| Formula | Symmetry | Case | Method | Remark | Result |
|---|---|---|---|---|---|
| melilite-type Sr2MgGe2O7 | - | uniaxial [001] strain of -0.5% | GGA-PBE | - | me* 0.40 mₑ |
| GeSi5 | P3m1, trigonal | uniaxial [0001] strain of +2% | Tersoff (force field) | - | strain-induced change in total energy 4.153 meV atom⁻¹; stress along the uniaxial loading direction (positive for tension) 3.257 GPa |
| Ba3CdCrO6 | R-3c, rhombohedral | - | r²SCAN | - | magnetic moment 0.00 μ_B/atom |
| CuAu-ordered InGaSb2 | P-4m2, tetragonal | (110)-plane biaxial strain: -1.5% | PET-MAD-S 1.6 (machine-learned potential) | - | strain-induced change in total energy 3.088 meV atom⁻¹; mean biaxial stress (tension positive) -1.032 GPa |
| SnSi3O8 | C2, monoclinic | - | HSE03 | - | calculated VBM–CBM gap 5.01 eV |
| InGaAlAs3 | P3m1 | - | GGA-PBE | - | volume 25.6 Å^3/atom |
| Cd2ZnSeTe2 | Imm2, orthorhombic | (100)-plane biaxial strain: +2% | GGA-PBE | doubtful: the gap is so narrow that the bands may be inverted | orientationally averaged effective hole mass (harmonic average) 0.092 mₑ |
| BaSrRu2O6 | Imm2, orthorhombic | - | DFT-LDA | - | lowest q = 0 optical phonon frequency ν_opt (minus sign if imaginary) -56.59 cm^-1 |